Calculated properties

1. film of crystalline Ti3V on amorphous ZrO2, with 7 interfacial O atoms per nm²: r²SCAN with HSE06 band edges (remark: a learned potential made the glass; doubtful) p-type barrier height 4.314 eV